crystal & space group & method & net magnetic moment μ [μB per atom] \\
\hline
CoIrPt4 & No. 12 & r2SCAN meta-GGA & 0.61 \\